Computed values

According to PBEsol, Y2Ga4ScAlN8 [P3m1, No. 156] has a density of 5.066 g/cm³, a mean distance to the nearest neighbour of 1.985 Å, a lattice constant a of 3.334 Å, a lattice constant c of 21.82 Å, a mean distance from Al to its 4 nearest neighbours of 1.976 Å and a mean distance from Sc to its 4 nearest neighbours of 2.077 Å.
According to PBE, L12 PtAu3 [Pm-3m, No. 221] has a density of 18.84 g/cm³, a mean distance to the nearest neighbour of 2.904 Å, a lattice constant a of 4.107 Å, a mean distance from Au to its 12 nearest neighbours of 2.904 Å and a mean distance from Pt to its 12 nearest neighbours of 2.904 Å.
According to PBEsol, In5Al3P2Sb6 [Pm] has a density of 5.027 g/cm³, a mean distance to the nearest neighbour of 2.599 Å, a lattice constant a of 8.812 Å, a lattice constant b of 4.388 Å, a lattice constant c of 12.37 Å and a β of the conventional cell of 90.00 °.
At the PBEsol level, NaLaZn4P4 [P2/m, No. 10] shows a density of 4.768 g/cm³, a mean distance to the nearest neighbour of 2.509 Å, a lattice constant a of 6.867 Å, a lattice constant b of 4.018 Å, a lattice constant c of 6.908 Å and a β of the conventional cell of 90.15 °.
At the PBEsol level, Hf4AgZnGa6 [C2/m, No. 12] shows a density of 10.86 g/cm³, a mean distance to the nearest neighbour of 2.724 Å, a lattice constant a of 8.925 Å, a lattice constant b of 5.239 Å, a lattice constant c of 9.075 Å and a β of the conventional cell of 109.8 °.
According to PBE+D3(BJ), AlGa3Te2Se2 [P3m1] has a density of 4.948 g/cm³, a mean distance to the nearest neighbour of 2.517 Å, a lattice constant a of 3.922 Å, a lattice constant c of 16.36 Å, a mean distance from Ga to its 4 nearest neighbours of 2.562 Å and a mean distance from Al to its 4 nearest neighbours of 2.499 Å.
According to PBE, CsRb3Cl2Br2 [I4/mmm] has a density of 3.046 g/cm³, a mean distance to the nearest neighbour of 3.447 Å, a lattice constant a of 6.952 Å, a lattice constant c of 13.98 Å, a mean distance from Cs to its 6 nearest neighbours of 3.515 Å and a mean distance from Rb to its 6 nearest neighbours of 3.473 Å.
At the PBEsol level, GePb2SiC3Sn [P1, No. 1] shows a density of 7.790 g/cm³, a mean distance to the nearest neighbour of 2.097 Å, a lattice constant a of 5.263 Å, a lattice constant b of 5.278 Å, a lattice constant c of 6.239 Å and a mean distance from Si to its 3 nearest neighbours of 1.911 Å.
At the PBE level, In2Sc4AlN7 [Imm2, No. 44] shows a density of 5.470 g/cm³, a mean distance to the nearest neighbour of 2.212 Å, a lattice constant a of 3.192 Å, a lattice constant b of 4.565 Å, a lattice constant c of 22.27 Å and a mean distance from In to its 6 nearest neighbours of 2.290 Å.
According to PBEsol, CsKCd2Cl6 [Fm-3m, No. 225] has a density of 3.633 g/cm³, a mean distance to the nearest neighbour of 2.807 Å, a lattice constant a of 10.37 Å, a mean distance from Cs to its 12 nearest neighbours of 3.666 Å and a mean distance from K to its 12 nearest neighbours of 3.666 Å.
At the PBE level, Ti4Co4Sb3As [P-43m, No. 215] shows a density of 7.293 g/cm³, a mean distance to the nearest neighbour of 2.504 Å, a lattice constant a of 5.824 Å, a mean distance from Sb to its 4 nearest neighbours of 2.541 Å and a mean distance from As to its 4 nearest neighbours of 2.466 Å.
According to PBE, Hf2ZrSnS8 [C2/m, No. 12] has a density of 4.765 g/cm³, a mean distance to the nearest neighbour of 2.566 Å, a lattice constant a of 12.81 Å, a lattice constant b of 7.347 Å, a lattice constant c of 7.462 Å and a β of the conventional cell of 125.2 °.